First-principles data

Sr2AgZn3 [Imm2, orthorhombic]
functional: r²SCAN, for the best-conducting or the mean polarisation
lowest plasmon energy for the electric field along the most conductive direction or averaged over directions: 9.59 eV

Li6Cu8Zn15 [R-3m, rhombohedral]
functional: r²SCAN, for the best-conducting or the mean polarisation
lowest plasmon energy for the electric field along the most conductive direction or averaged over directions: 13.04 eV

Sr3MnN3 [P6_3/m, hexagonal], wavelength: 800, thickness: 10
functional: r²SCAN, for the best-conducting or the mean polarisation
lowest plasmon energy for the electric field along the most conductive direction or averaged over directions: 1.07 eV
interband onset energy (interband ε₂ = 1, best-conducting or average polarisation): 0.54 eV

Mg2AlSi3 [P4/mmm, tetragonal], wavelength: 310, thickness: 10
functional: r²SCAN, for the best-conducting or the mean polarisation
lowest plasmon energy for the electric field along the most conductive direction or averaged over directions: 16.55 eV

Pd6Tl2B [Fm-3m, cubic], wavelength: 633, thickness: 10
functional: PBEsol, for the best-conducting or the mean polarisation
lowest plasmon energy for the electric field along the most conductive direction or averaged over directions: 20.05 eV

ScCBr [C2/m, monoclinic]
functional: r²SCAN+rVV10, for the best-conducting or the mean polarisation
lowest plasmon energy for the electric field along the most conductive direction or averaged over directions: 2.81 eV

Na3Hg [Fm-3m]
functional: r²SCAN, for the best-conducting or the mean polarisation
lowest plasmon energy for the electric field along the most conductive direction or averaged over directions: 4.84 eV

LiZn2Ga [Fm-3m, cubic]
functional: r²SCAN, for the best-conducting or the mean polarisation
remark: above a zero of ε1 at 1.46 eV that is too damped to count
lowest plasmon energy for the electric field along the most conductive direction or averaged over directions: 13.02 eV

K2Ba2Pt [R-3m], wavelength: 633, thickness: 10
functional: r²SCAN, for the best-conducting or the mean polarisation
lowest plasmon energy for the electric field along the most conductive direction or averaged over directions: 2.79 eV

BiThTe [P4/nmm, tetragonal]
functional: r²SCAN, for the best-conducting or the mean polarisation
lowest plasmon energy for the electric field along the most conductive direction or averaged over directions: 15.71 eV

CaTl2Pb [I4/mmm, tetragonal], wavelength: 532, thickness: 10
functional: PBEsol, for the best-conducting or the mean polarisation
lowest plasmon energy for the electric field along the most conductive direction or averaged over directions: 10.20 eV

YAuGa [Pnma], wavelength: 633, thickness: 10
functional: PBE, for the best-conducting or the mean polarisation
lowest plasmon energy for the electric field along the most conductive direction or averaged over directions: 12.63 eV